{"formula": "wurtsalt ZnZrN2", "xc": "HSE06+D3", "theoretical energy gap [eV]": 3.28}
{"formula": "Si: the Si(001) surface with 2 C and 1 O added, structure 62cd98", "xc": "PBEsol", "E_rel (start = 0) [eV]": -1.26}